[HSE06] Cs5AgO2Te (P4/mmm), neutral Te-on-Ag antisite, 36-atom cell, from the pure elements (remark: doubtful: it includes the strain energy of another functional's geometry): formation energy E_f = -0.66 eV